PBEsol ΔSCF on r2SCAN+rVV10 geometries run on bare monoclinic-phase HfO₂ (1̄11) substrate, F atom (in C5HF6O2; bonded to C, and to Hf of the surface) of reacted hexafluoroacetylacetone (enol) (split into C5HF6O2 (on Hf) and H (on O)), areal coverage of 0.76 per square nanometer (remark: not checked against measurements; other products may be lower) finished: core-level F 1s binding-energy shift (relative to F bonded to C in gaseous Hhfac, a mean over 3 such atoms) = -0.88 eV
HSE06 ΔSCF on r2SCAN+rVV10 geometries run on a-Al₂O₃ (7.2 OH/nm²), F atom (bonded to Ta; one of 4 alike) of intact adsorbed TaF5, areal coverage of 0.90 per square nanometer (remark: not checked against measurements; one small patch, and a learned potential made the glass; the surface is metastable, as it has a lower form; a bond of the surface opens) finished: core-level F 1s binding-energy shift (relative to F bonded to Ta in gaseous TaF5, a mean over 5 such atoms) = -3.61 eV
r2SCAN ΔSCF on r2SCAN+rVV10 geometries run on bare Pt(111), F atom (in F5W; bonded to W; F-W 1.86 Å; one of 4 alike) of the adsorbed product of the step WF6 → WF5* + F*, coverage 0.94 per nm² (remark: not checked against measurements; the program warned about the relaxation's electronic state; the product may have lower forms) finished: core-level F 1s binding-energy shift (relative to F bonded to W in gaseous WF6, after adding the adsorbate-free surface's work function) = -3.61 eV, initial-state part of the F 1s shift (relative to F bonded to W in gaseous WF6, after adding the adsorbate-free surface's work function) = -0.93 eV, final-state (screening) part of the F 1s shift (relative to F bonded to W in gaseous WF6, after adding the adsorbate-free surface's work function) = -2.68 eV